Simulation summary

| Compound | Space group | System | Theory | Remark | Overall reaction energy, normalised to the number of atoms removed [eV] |
|---|---|---|---|---|---|
| fluorinated m-HfO2(-111) with 18.3 F/nm² | - | reaction Hf* + 4 F* + 2 C2H6(g) → Hf vacancy + HfF2(C2H5)2(g) + 2 HF(g) at a top Hf atom (originally bonded to already come out onto the surface, 6.3 Å from its site, and has 6 F), surface: rebuilt, cell area: 1.31 nm² | HSE06-D3(BJ)//r2SCAN+rVV10 | r2SCAN+rVV10 missed its lab check on which materials etch; the surface has many rebuilt forms, and lower ones may exist; the surface is metastable, as it has a lower form | 7.26 |
| bulk ZrF4 | C2/c | etch reaction ZrF4(s) + 2 Hacac(g) → ZrF2(acac)2(g) + 2 HF(g) | r2SCAN+rVV10 | - | 2.16 |
| 5-fold site of α-AlF3(01-12) | - | reaction Al* + 3 F* + 3 H2(g) → Al vacancy + AlH3(g) + 3 HF(g) at a top Al atom (originally bonded to 5 F), surface unit cell of 1.92 nm² | RPBE//r2SCAN+rVV10 | r2SCAN+rVV10 missed its lab check on which materials etch | 8.04 |
| chlorine-terminated m-HfO2(-111) with a Cl surface density of 9.2 nm⁻² | - | reaction Hf* + 4 Cl* + iPrOH(g) → Hf vacancy + HfCl3(OiPr)(g) + HCl(g) at a top Hf atom (originally bonded to 4 O and 3 Cl), surface unit cell of 1.31 nm² | HSE06-D3(BJ)//r2SCAN+rVV10 | r2SCAN+rVV10 missed its lab check on which materials etch; includes the strain of a crowded layer; may include a rearrangement of the surface | 1.89 |
| (100) facet of HfF4 | - | reaction Hf* + 4 F* + 2 CH3SH(g) → Hf vacancy + HfF2(SCH3)2(g) + 2 HF(g) at a top Hf atom (originally bonded to 6 F), surface unit cell of 1.52 nm² | HSE06-D3(BJ)//r2SCAN+rVV10 | r2SCAN+rVV10 missed its lab check on which materials etch | 4.91 |
| fluorinated α-Al2O3(0001), with 10.2 F per nm² | - | reaction Al* + 3 F* + 2 HNMe2(g) → Al vacancy + AlF(NMe2)2(g) + 2 HF(g) at a top Al atom (originally bonded to 3 F and 3 O), in a rebuilt form of the surface, 1.37 nm² cell | ωB97M-V//r2SCAN+rVV10 | r2SCAN+rVV10 missed its lab check on which materials etch; the starting site has a lower form; the surface has many rebuilt forms, and lower ones may exist | 6.53 |
| bulk solid NiCl2 | R-3m | etch reaction NiCl2(s) + CH4(g) → NiCl(CH3)(g) + HCl(g) | r2SCAN+rVV10 | - | 4.48 |
| sixfold-coordinated site on ScF3(100) | - | reaction Sc* + 3 F* + 3 Sn(acac)2(g) → Sc vacancy + Sc(acac)3(g) + 3 SnF(acac)(g) at a top Sc atom (originally bonded to 6 F), surface unit cell of 1.62 nm² | ωB97M-V//r2SCAN+rVV10 | r2SCAN+rVV10 missed its lab check on which materials etch; includes a rearrangement of the surface; the vacancy's form may be peculiar to r2SCAN+rVV10 | 2.64 |
| fluorinated β-phase Ga2O3(010) with 11.6 F per square nanometre | - | reaction Ga* + 3 F* + 2 Sn(acac)2(g) → Ga vacancy + GaF(acac)2(g) + 2 SnF(acac)(g) at a top Ga atom (originally bonded to 3 F and 2 O), surface unit cell of 1.37 nm² | RPBE//r2SCAN+rVV10 | r2SCAN+rVV10 missed its lab check on which materials etch; the surface is metastable, as it has a lower form | 0.63 |
| (001) facet of CuCl2 | - | reaction Cu* + 2 Cl* + 2 C2H6(g) → Cu vacancy + Cu(C2H5)2(g) + 2 HCl(g) at a top Cu atom (originally bonded to 4 Cl), surface unit cell of 1.67 nm² | rev-vdW-DF2//r2SCAN+rVV10 | r2SCAN+rVV10 missed its lab check on which materials etch; a lower magnetic state may exist; its electronic state is in doubt | 5.61 |
| (001) facet of SnF4 | - | reaction Sn* + 4 F* + CH3OH(g) → Sn vacancy + SnF3(OCH3)(g) + HF(g) at a top Sn atom (originally bonded to 6 F), surface unit cell of 1.65 nm² | HSE06-D3(BJ)//r2SCAN+rVV10 | r2SCAN+rVV10 missed its lab check on which materials etch | 4.24 |
| β-ZrF4(100) with one added ZrF4 unit | - | reaction Zr* + 4 F* + 2 HNMe2(g) → ZrF2(NMe2)2(g) + 2 HF(g) at the added Zr atom (originally bonded to 6 F), surface unit cell of 1.54 nm² | RPBE//r2SCAN+rVV10 | r2SCAN+rVV10 missed its lab check on which materials etch | 2.28 |
| bulk solid MgCl2 | R-3m | etch reaction MgCl2(s) + 2 HNMe2(g) → Mg(NMe2)2(g) + 2 HCl(g) | RPBE//r2SCAN+rVV10 | only r2SCAN+rVV10 has a lab check's verdict | 4.75 |
| fluorine-terminated bixbyite-type Y2O3(111) with a F surface density of 3.1 nm⁻² | - | reaction Y* + 3 F* + 2 Hacac(g) → Y vacancy + YF(acac)2(g) + 2 HF(g) at a top Y atom (originally bonded to 3 O and 3 F), surface unit cell of 1.94 nm² | RPBE//r2SCAN+rVV10 | r2SCAN+rVV10 missed its lab check on which materials etch | 5.35 |
| HfOF2 in the amorphous phase | - | reaction Hf* + 4 F* + 4 Al(CH3)3(g) → Hf vacancy + Hf(CH3)4(g) + 4 AlF(CH3)2(g) at a top Hf atom (originally bonded to 6 F), surface unit cell of 1.39 nm² | ωB97M-V//r2SCAN+rVV10 | r2SCAN+rVV10 missed its lab check on which materials etch; one site of one small amorphous model | 4.18 |
| bulk CoCl2 | R-3m | etch reaction CoCl2(s) + Hhfac(g) → CoCl(hfac)(g) + HCl(g) | r2SCAN+rVV10 | - | 1.93 |
| bulk solid PbF2 | Fm-3m | etch reaction PbF2(s) + Hacac(g) → PbF(acac)(g) + HF(g) | RPBE//r2SCAN+rVV10 | only r2SCAN+rVV10 has a lab check's verdict | 1.28 |
| bulk ZnO | P63mc | etch reaction ZnO(s) + 2 Hdmae(g) → Zn(dmae)2(g) + H2O(g) (dmae = 2-dimethylaminoethoxide) | ωB97M-V//r2SCAN+rVV10 | only r2SCAN+rVV10 has a lab check's verdict | 1.03 |
| InF3(01-12) | - | reaction In* + 3 F* + 3 HBr(g) → In vacancy + InBr3(g) + 3 HF(g) at a top In atom (originally bonded to 6 F), 1.17 nm² cell | rev-vdW-DF2//r2SCAN+rVV10 | r2SCAN+rVV10 missed its lab check on which materials etch | 1.90 |
| (0001) facet of LaF3 | - | reaction La* + 3 F* + 2 Sn(acac)2(g) → La vacancy + LaF(acac)2(g) + 2 SnF(acac)(g) at a top La atom (originally bonded to 9 F), surface unit cell of 1.33 nm² | ωB97M-V//r2SCAN+rVV10 | r2SCAN+rVV10 missed its lab check on which materials etch | 5.36 |
| (111) facet of BaF2 | - | reaction Ba* + 2 F* + 2 PEt3(g) → Ba vacancy + BaF2(PEt3)2(g) at a top Ba atom (originally bonded to 7 F), surface unit cell of 1.48 nm² | r2SCAN+rVV10 | not checked against measurements | 4.68 |
| bulk Co crystal | P63/mmc | etch reaction Co(s) + Hacac(g) → Co(acac)(g) + 0.5 H2(g) | r2SCAN+rVV10 | - | 2.89 |
| sixfold-coordinated site on GaF3(01-12) | - | reaction Ga* + 3 F* + 3 Al(CH3)3(g) → Ga vacancy + Ga(CH3)3(g) + 3 AlF(CH3)2(g) at a top Ga atom (originally bonded to 6 F), surface unit cell of 2.01 nm² | ωB97M-V//r2SCAN+rVV10 | r2SCAN+rVV10 missed its lab check on which materials etch | 0.85 |
| fluorine-terminated bixbyite-type In2O3(111) with a F surface density of 3.4 nm⁻² | - | reaction In* + 3 F* + SiCl4(g) → In vacancy + InF2Cl(g) + SiFCl3(g) at a top In atom (originally bonded to 3 O and 3 F), surface unit cell of 1.78 nm² | RPBE//r2SCAN+rVV10 | r2SCAN+rVV10 missed its lab check on which materials etch | 2.82 |
| (100) facet of AgCl | - | reaction Ag* + Cl* + CF3COOH(g) → Ag vacancy + Ag(CF3COO)(g) + HCl(g) at a top Ag atom (originally bonded to 4 Cl), surface unit cell of 1.81 nm² | r2SCAN+rVV10 | this method missed its lab check on which materials etch; the whole slab distorted, so it may not be the real surface | 3.49 |
| (100) facet of LiF | - | reaction Li* + F* + 2 pyridine(g) → Li vacancy + LiF(py)2(g) (py = pyridine) at a top Li atom (originally bonded to 5 F), surface unit cell of 1.18 nm² | rev-vdW-DF2//r2SCAN+rVV10 | not checked against measurements | 2.11 |
| amorphous AlOF | - | reaction Al* + 3 F* + HBr(g) → Al vacancy + AlF2Br(g) + HF(g) at a top Al atom (originally bonded to 4 F and 2 O), in a rebuilt form of the surface, 1.39 nm² cell | rev-vdW-DF2//r2SCAN+rVV10 | r2SCAN+rVV10 missed its lab check on which materials etch; one site of one small amorphous model | 4.91 |
| SnO2(110) (rutile, fluorinated, F coverage 9.3 nm⁻²) | - | reaction Sn* + 4 F* + SiCl4(g) → Sn vacancy + SnF3Cl(g) + SiFCl3(g) at a top Sn atom (originally bonded to 5 O and 1 F), surface unit cell of 1.29 nm² | r2SCAN+rVV10 | this method missed its lab check on which materials etch; sensitive to the slab's thickness | 5.00 |
| ZnF2(110) with a single ZnF2 unit added | - | reaction Zn* + 2 F* + Al(CH3)3(g) → ZnF(CH3)(g) + AlF(CH3)2(g) at the added Zn atom (originally bonded to 5 F), surface unit cell of 1.65 nm² | ωB97M-V//r2SCAN+rVV10 | r2SCAN+rVV10 missed its lab check on which materials etch | 0.88 |
| bare MgO(100) | - | reaction Mg* + 2 HCl(g) + TMEDA(g) → Mg vacancy holding 2 H + MgCl2(TMEDA)(g) (TMEDA = tetramethylethylenediamine) at a top Mg atom (originally bonded to 5 O), 1.41 nm² cell | ωB97M-V//r2SCAN+rVV10 | not checked against measurements | -1.32 |